θ-TaN (P-6m2) was studied in the RPA on formation and cohesion (on r2SCAN's orbitals), where its formation energy by the RPA equals -1.26 eV per atom and its cohesive energy by the RPA equals 7.68 eV per atom. In experiments on TaN (hexagonal, P-62m), the cohesive energy is 7.8 eV per atom (atomization enthalpy at 298 K, thermochemical cycle). In experiments on TaN (phase not stated), the formation enthalpy is -58.2 kcal/mol (298 K). PtIn2 (Fm-3m) was studied in the RPA on formation and cohesion (on r2SCAN's orbitals), where its formation energy by the RPA equals -0.54 eV per atom and its cohesive energy by the RPA equals 4.05 eV per atom. scheelite-type calcium molybdate (I4₁/a, No. 88) was studied in the RPA on formation and cohesion (on r2SCAN's orbitals), where its formation energy by the RPA equals -2.63 eV per atom and its cohesive energy by the RPA equals 5.58 eV per atom. In experiments on it, the formation enthalpy is -1541.4 kJ/mol (single crystal, 298 K). SiOS (I212121) was studied in the RPA on formation and cohesion (on r2SCAN's orbitals), where its formation energy by the RPA equals -1.81 eV per atom and its cohesive energy by the RPA equals 5.02 eV per atom. Within the RPA on formation and cohesion (on r2SCAN's orbitals), AlScLa₂O₆ (P2₁/c, No. 14) is found to have a formation energy by the RPA of -3.71 eV per atom. Al₄RhYLaSi₂ (I4mm, No. 107) was studied in the RPA on formation and cohesion (on r2SCAN's orbitals), where its formation energy by the RPA equals -0.74 eV per atom. Within the RPA on formation and cohesion (on r2SCAN's orbitals), YAP (yttrium orthoaluminate) is found to have a formation energy by the RPA of -3.71 eV per atom and a cohesive energy by the RPA of 6.68 eV per atom. When YAlO3 (Pnma) is measured, the formation enthalpy is -1813.4 kJ/mol (perovskite, 298 K). Within the RPA on formation and cohesion (on r2SCAN's orbitals), chalcopyrite BeSiAs₂ (I4̄2d, No. 122) (remark: from grey As) is found to have a formation energy by the RPA of -0.32 eV per atom. Within the RPA on formation and cohesion (on r2SCAN's orbitals), Al₂Co (Pnma, No. 62) (remark: from ferromagnetic hcp Co) is found to have a formation energy by the RPA of -0.36 eV per atom. Within the RPA on formation and cohesion (on r2SCAN's orbitals), Mo₂TiN₄ (C2/m, No. 12) (remark: from hcp Ti) is found to have a formation energy by the RPA of -0.61 eV per atom. Within the RPA on formation and cohesion (on r2SCAN's orbitals), RhScP (P6̄2m, No. 189) is found to have a formation energy by the RPA of -1.30 eV per atom and a cohesive energy by the RPA of 5.61 eV per atom. Within the RPA on formation and cohesion (on r2SCAN's orbitals), Cu₂PdLa (Pmma, No. 51) is found to have a formation energy by the RPA of -0.40 eV per atom. Within the RPA on formation and cohesion (on r2SCAN's orbitals), monoclinic LiVO3 (C2/c) is found to have a formation energy by the RPA of -2.39 eV per atom. Within the RPA on formation and cohesion (on r2SCAN's orbitals), Y₅Sb₃O₁₄ (Pm, No. 6) is found to have a formation energy by the RPA of -2.97 eV per atom and a cohesive energy by the RPA of 5.87 eV per atom. Within the RPA on formation and cohesion (on r2SCAN's orbitals), ordered In₀.₅Al₀.₅SiS₃ (I4/mcm, No. 140) (remark: from fcc In) is found to have a formation energy by the RPA of -0.87 eV per atom. Rh₉Zr₂Sc₅Y₄B₁₆ (P6/mmm, No. 191) was studied in the RPA on formation and cohesion (on r2SCAN's orbitals) (remark: from hcp Zr), where its formation energy by the RPA equals -0.84 eV per atom. Within the RPA on formation and cohesion (on r2SCAN's orbitals), andalusite (Al₂SiO₅) is found to have a formation energy by the RPA of -3.28 eV per atom and a cohesive energy by the RPA of 6.18 eV per atom. As measured, it has a formation enthalpy of -2590.3 kJ/mol (andalusite, 298 K). Within the RPA on formation and cohesion (on r2SCAN's orbitals), AuCuGe (P4/nmm, No. 129) is found to have a formation energy by the RPA of 0.09 eV per atom and a cohesive energy by the RPA of 3.38 eV per atom. Be₁₃C₅N₂ (I4̄m2, No. 119) was studied in the RPA on formation and cohesion (on r2SCAN's orbitals), where its formation energy by the RPA equals -0.53 eV per atom and its cohesive energy by the RPA equals 4.86 eV per atom. Be₂Ni (I4/mmm, No. 139) was studied in the RPA on formation and cohesion (on r2SCAN's orbitals), where its formation energy by the RPA equals -0.29 eV per atom and its cohesive energy by the RPA equals 3.83 eV per atom. Within the RPA on formation and cohesion (on r2SCAN's orbitals), VO2F (Cc) is found to have a formation energy by the RPA of -2.40 eV per atom. Within the RPA on formation and cohesion (on r2SCAN's orbitals), Sc₂Ca₂O₅ (Cmcm, No. 63) is found to have a formation energy by the RPA of -3.56 eV per atom and a cohesive energy by the RPA of 6.15 eV per atom. Within the RPA on formation and cohesion (on r2SCAN's orbitals), Y3ScP4 (R-3m) is found to have a formation energy by the RPA of -1.78 eV per atom and a cohesive energy by the RPA of 5.55 eV per atom. Within the RPA on formation and cohesion (on r2SCAN's orbitals), Cu₄SrAs₂ (R3̄m, No. 166) (remark: from grey As) is found to have a formation energy by the RPA of -0.42 eV per atom. Within the RPA on formation and cohesion (on r2SCAN's orbitals), PtScSi (Pnma, No. 62) is found to have a formation energy by the RPA of -1.18 eV per atom and a cohesive energy by the RPA of 5.84 eV per atom. Within the RPA on formation and cohesion (on r2SCAN's orbitals), iridium monoboride (I4₁md, No. 109) is found to have a formation energy by the RPA of -0.17 eV per atom and a cohesive energy by the RPA of 6.59 eV per atom. Within the RPA on formation and cohesion (on r2SCAN's orbitals), Sc₂LiO₃ (Immm, No. 71) is found to have a formation energy by the RPA of -3.17 eV per atom and a cohesive energy by the RPA of 5.95 eV per atom. AlBa₂AtO₆ (Fm3̄m, No. 225) was studied in the RPA on formation and cohesion (on r2SCAN's orbitals), where its formation energy by the RPA equals -2.29 eV per atom and its cohesive energy by the RPA equals 4.57 eV per atom. Within the RPA on formation and cohesion (on r2SCAN's orbitals), PtY₂As₂ (Ibam, No. 72) (remark: from grey As) is found to have a formation energy by the RPA of -1.33 eV per atom. orthorhombic lanthanum dititanate (Cmc2₁, No. 36) was studied in the RPA on formation and cohesion (on r2SCAN's orbitals) (remark: from hcp Ti), where its formation energy by the RPA equals -3.53 eV per atom. Within the RPA on formation and cohesion (on r2SCAN's orbitals), Sr₇SnB₆O₁₈ (R3̄, No. 148) (remark: from white Sn) is found to have a formation energy by the RPA of -3.00 eV per atom. antiperovskite manganese copper nitride (Pm3̄m, No. 221) was studied in the RPA on formation and cohesion (on r2SCAN's orbitals) (remark: from α-Mn), where its formation energy by the RPA equals -0.22 eV per atom.